Computed values

A Ta atom (bonded to H and 5 Cl) of intact adsorbed TaCl5 on dimerized Si(100) (2×1) with a monolayer of H, one on each dimer atom (adsorbed at an areal density of 0.85/nm²) was studied in r2SCAN ΔSCF on r2SCAN+rVV10 geometries (remark: its lab check passed, but had no case like this; its calibration, in a metal, may not carry over; less sure, as electrons probably drifted into a level that the hole pulls down; less sure for a transition metal in a compound), where its core-level Ta 4f7/2 binding energy (from the vacuum level of the adsorbate-free surface, calibrated to one measured line) equals 31.65 eV.
Within r2SCAN with HSE06 band edges, interstitial F in HfZrO4 (space group Cmmm) (in the growth that favours it most, with chemical potentials relative to the elements of -2.81 eV for F) (remark: a lower state may be missing; the host itself is unstable; the chemical potentials are unsure; not checked against measurements) is found to have a formation energy with Fermi level at valence band top (charge -1) of 4.12 eV and a formation energy with Fermi level in mid gap of 1.47 eV.
Within PBE0-D3(BJ), gaseous Ti(OMe)3(OSiMe3) is found to have a shortest Ti-O distance (centre to ligand) of 1.787 Å, a longest Ti-O distance (centre to ligand) of 1.807 Å, an intrinsic atomic orbital charge on the central Ti of 1.51 e and a Bader charge on the central Ti of 2.33 e.
Within r2SCAN+rVV10, a freestanding HfO2 membrane with (110) faces and 8 cation layers, derived from the polar oIII polymorph (Pca2_1) (uncapped clean surfaces, c-axis polar) (remark: not checked against measurements) is found to have a mean cation Bader charge in cation layer 1 (counted from the surface, mean of both faces) of 2.58 e, a mean cation Bader charge in cation layer 2 (counted from the surface, mean of both faces) of 2.65 e, a mean cation Bader charge in cation layer 3 (counted from the surface, mean of both faces) of 2.66 e and a mean cation Bader charge in cation layer 4 (counted from the surface, mean of both faces) of 2.66 e.
A substitutional calcium impurity at the gallium site in indium gallium zinc oxide (space group R3m, #160) (modeled as ordered, q = -1 defects at 1E20/cm³, no phonon scattering by electrons or holes) was studied in HSE06 (partly with r2SCAN force constants) + T-matrix and Boltzmann transport (remark: the same calculation in r2SCAN missed its lab check on dopants that give free carriers; the defect's scattering is probably a little low; the real, disordered material conducts heat much less well), where its mean phonon-defect scattering rate from the force-constant change alone (0.5 THz) equals 0.0073 ns⁻¹, its mean phonon-defect scattering rate from the force-constant change alone (1 THz) equals 0.12 ns⁻¹, its mean phonon-defect scattering rate from the force-constant change alone (1.5 THz) equals 0.65 ns⁻¹, its mean phonon-defect scattering rate from the force-constant change alone (2 THz) equals 4.3 ns⁻¹, its mean phonon-defect scattering rate from the force-constant change alone (3 THz) equals 47 ns⁻¹ and its mean phonon-defect scattering rate from the force-constant change alone (4 THz) equals 48 ns⁻¹.
wurtzite AlN with Lu on 8.33% of the cation sites ((0001) film at 0% biaxial strain, one quasi-random Al44Lu4N48 cell, single domain) was studied in LDA (remark: not checked against measurements), where its elastic constant C11 equals 359 GPa, its elastic constant C12 equals 146 GPa, its elastic constant C13 equals 123 GPa, its elastic constant C33 equals 317 GPa and its elastic constant C44 equals 107 GPa.
One CH4 molecule in hydrogenated amorphous silicon carbonitride (SiCN:H) with 21% H (modelled as Si46N32C26H28) (at one cell's bottleneck, in a ring of 11 Si, 5 C and 6 N atoms, centred 1.82 Å from the nearest atom of the undisturbed glass, closest contact H to H 1.73 Å) was studied in rev-vdW-DF2 on r2SCAN+rVV10 geometries (remark: not checked against measurements; the glass is a bond-switching model; for the intact gas, which may also react with the glass), where its barrier to permeation (highest point of the easiest path through the glass, relative to the free gas) equals 1.10 eV.
The reaction N-H* + MoCl5 → N-MoCl4* + HCl at a full inhibitor layer of hexafluoroacetylacetone (enol) (bound by Hhfac + NH2* → C5HO2F6* + NH3; 1.7 per nm²) on amorphous Si3N4 with 4.3×10¹⁴ cm⁻² NH2 and 4.3×10¹⁴ cm⁻² NH (surface cell area 1.16 nm²) was studied in HSE06-D3(BJ)//r2SCAN+rVV10 (remark: not checked against measurements; its edge-sharing tetrahedra may be unusually reactive; one patch of a glass that a learned potential made; the slab has a lower form), where its transition-state energy (relative to the separated reactants) equals 0.66 eV, its shift of the transition-state energy by the inhibitor (inhibited less uninhibited surface, each at its best site) equals 1.93 eV, its reaction energy (from the separated reactants to the adsorbed products) equals 0.09 eV and its reaction energy (from the separated reactants to the separated products) equals -0.15 eV.
H2S adsorbed on bare W(110) (coverage 0.88 per nm², intact) was studied in vdW-DF2 (remark: the same calculation in r2SCAN+rVV10 missed its lab check; at best metastable, as a reacted form is lower in r2SCAN+rVV10), where its adsorption energy (negative if bound) equals -0.55 eV.
Rh_Ti at the (0001) I2 stacking fault in titanium (space group P63/mmc, #194) was studied in PBEsol on r2SCAN geometries (remark: not checked against measurements), where its segregation energy (on the site nearest the fault plane, negative if bound) equals -0.063 eV and its segregation energy (on the lowest site near the fault, negative if bound) equals -0.201 eV.
Within r2SCAN, interstitial-type H defect near the boundary of non-crystalline Al2O3 on non-crystalline InGa3Zn2O8 (amorphous InGa3Zn2O8 layer, 1.5 Å away from interface 2, bonded to 1 oxygen when the charge is +1, and to 1 aluminum and 1 zinc when it is -1) (remark: one site in one model; one charge is only metastable; the same calculation in HSE06 missed its lab check) is found to have a transition level above valence band of amorphous InGa3Zn2O8 (+1/-1) of 2.71 eV.
Within r2SCAN on HSE06 geometries, a substitutional iron impurity at the silicon site in 4H-silicon carbide (4H polytype, charge +1, spin 3/2, on the hexagonal site of Si, about C3v symmetry, nucleus: C with 4 Si at 1.88 to 1.89 Å, 4.74 Å from the atom with the most spin, mean of 3 alike) (remark: the ground state is unsure; in a test radical the isotropic part was over 25% off the all-electron value) is found to have an isotropic ¹³C hyperfine coupling a of 2.66 MHz and an axial ¹³C hyperfine coupling b (A∥ = a + 2b) of 0.67 MHz.
polar orthorhombic (Pca21) Hf0.5Zr0.5O2 with La on 3.12% of the cation sites and Ta on 3.12% of the cation sites (stress-free, one quasi-random Hf15Zr15LaTaO64 cell, uniform polarization reversal through the tetragonal structure) was studied in r2SCAN+rVV10, where its mean travel of the anions relative to the cations equals 0.569 Å and its effective charge of an anion over its travel equals -1.96 e.
Within PBEsol, a graphene-supported single Pd adatom (adsorption only, no surface reaction) (remark: the same calculation in r2SCAN+rVV10 missed its lab check) is found to have a binding energy against the free atom (positive if bound) of 1.54 eV.
Within r2SCAN+rVV10//rev-vdW-DF2, the bond-breaking step that turns adsorbed COH into adsorbed CO plus hydrogen adatom on Al/Ir-terminated IrAl(110) (remark: the same calculation in rev-vdW-DF2 missed its lab check; the saddle is mainly another motion than the bond's breaking) is found to have an activation barrier from the adsorbed reactant of 0.82 eV.
Within r2SCAN, a Zn atom (bonded to 4 O; 2.68 Å from the defect) at interstitial H (charge +1; as a hydroxyl; nearest metals In at 2.6 Å, Zn at 2.7 Å, In at 2.7 Å, Ga at 2.7 Å and In at 2.8 Å) in amorphous In-Ga-Zn-O (In:Ga:Zn = 3:1:1) (remark: not checked against measurements; a learned potential made the glass; without the cell's charged background, about 0.2 eV higher per unit of positive charge; with the core hole its sign may differ) is found to have an initial-state Zn 1s binding-energy shift (relative to its element's mean in the defect-free film) of -0.02 eV and an initial-state Zn 1s binding-energy shift (relative to the same atom without the defect) of 0.13 eV.